DFT results

Formula & Symmetry & Functional & Formation energy from the elements [eV per atom] \\
\hline
CdSnS$_{2}$ & R-3m, no. 166 & HSE06 hybrid DFT & -0.5 \\